BaCaMgSb2 in Cmc2_1, #36 | r2SCAN+rVV10 | root-mean-square displacement of Ba along one axis at 298 K 0.115 Å | root-mean-square displacement of Ca along one axis at 298 K 0.109 Å | root-mean-square displacement of Mg along one axis at 298 K 0.112 Å | root-mean-square displacement of Sb along one axis at 298 K 0.101 Å
BaSrMnS3 in Pnma, #62 | r2SCAN+rVV10 | root-mean-square displacement of Ba along one axis at 298 K 0.096 Å | root-mean-square displacement of Sr along one axis at 298 K 0.097 Å | root-mean-square displacement of Mn along one axis at 298 K 0.095 Å | root-mean-square displacement of S along one axis at 298 K 0.098 Å
Ba3NbF10 in Cmcm, #63 | DFT (r2SCAN) | root-mean-square displacement of Ba along one axis at 298 K 0.096 Å | root-mean-square displacement of Nb along one axis at 298 K 0.077 Å | root-mean-square displacement of F along one axis at 298 K 0.117 Å
LiZnPS4 in I-4, #82 | DFT (r2SCAN) | root-mean-square displacement of Li along one axis at 298 K 0.152 Å | root-mean-square displacement of Zn along one axis at 298 K 0.120 Å | root-mean-square displacement of P along one axis at 298 K 0.099 Å | root-mean-square displacement of S along one axis at 298 K 0.120 Å
CrV4S8 in P6_3/mmc, #194 | DFT (r2SCAN) | root-mean-square displacement of Cr along one axis at 298 K 0.069 Å | root-mean-square displacement of V along one axis at 298 K 0.066 Å | root-mean-square displacement of S along one axis at 298 K 0.072 Å
Ba3YRhO6 in R-3c, #167 | DFT (r2SCAN) | root-mean-square displacement of Ba along one axis at 298 K 0.079 Å | root-mean-square displacement of Y along one axis at 298 K 0.065 Å | root-mean-square displacement of Rh along one axis at 298 K 0.060 Å | root-mean-square displacement of O along one axis at 298 K 0.085 Å
MgMn2F6 in R-3, #148 | r2SCAN+U | root-mean-square displacement of Mg along one axis at 298 K 0.118 Å | root-mean-square displacement of Mn along one axis at 298 K 0.119 Å | root-mean-square displacement of F along one axis at 298 K 0.136 Å
SrBiO2Cl in Cmcm, #63 | DFT (r2SCAN) | root-mean-square displacement of Sr along one axis at 298 K 0.103 Å | root-mean-square displacement of Bi along one axis at 298 K 0.092 Å | root-mean-square displacement of O along one axis at 298 K 0.103 Å | root-mean-square displacement of Cl along one axis at 298 K 0.146 Å
SrHfTeO6 in P-31c, #163 | DFT (r2SCAN) | root-mean-square displacement of Sr along one axis at 298 K 0.091 Å | root-mean-square displacement of Hf along one axis at 298 K 0.079 Å | root-mean-square displacement of Te along one axis at 298 K 0.068 Å | root-mean-square displacement of O along one axis at 298 K 0.092 Å
Sc2SiS in R-3m, #166 | DFT (r2SCAN) | root-mean-square displacement of Sc along one axis at 298 K 0.080 Å | root-mean-square displacement of Si along one axis at 298 K 0.079 Å | root-mean-square displacement of S along one axis at 298 K 0.076 Å
anti-bixbyite Mg3As2 | DFT (r2SCAN) | root-mean-square displacement of Mg along one axis at 298 K 0.107 Å | root-mean-square displacement of As along one axis at 298 K 0.094 Å
Sr3Ge2B6O16 in P-1, #2 | DFT (r2SCAN) | root-mean-square displacement of Sr along one axis at 298 K 0.085 Å | root-mean-square displacement of Ge along one axis at 298 K 0.066 Å | root-mean-square displacement of B along one axis at 298 K 0.073 Å | root-mean-square displacement of O along one axis at 298 K 0.087 Å
IrBr3 in C2/m | r2SCAN+rVV10 | root-mean-square displacement of Ir along one axis at 298 K 0.099 Å | root-mean-square displacement of Br along one axis at 298 K 0.120 Å
RuIn3 in P4_2/mnm, #136 | DFT (r2SCAN) | root-mean-square displacement of Ru along one axis at 298 K 0.064 Å | root-mean-square displacement of In along one axis at 298 K 0.094 Å
Ag2AlTe3 in Cc, #9 | r2SCAN+rVV10 | root-mean-square displacement of Ag along one axis at 298 K 0.173 Å | root-mean-square displacement of Al along one axis at 298 K 0.141 Å | root-mean-square displacement of Te along one axis at 298 K 0.145 Å
CsAg2I3 in Pnma, #62 | r2SCAN+rVV10 | root-mean-square displacement of Cs along one axis at 298 K 0.224 Å | root-mean-square displacement of Ag along one axis at 298 K 0.209 Å | root-mean-square displacement of I along one axis at 298 K 0.201 Å